Simulation summary

Ta2V3Si4 [P2_1/c, No. 14] / DFT (r2SCAN) / volume 13.8 Å3/atom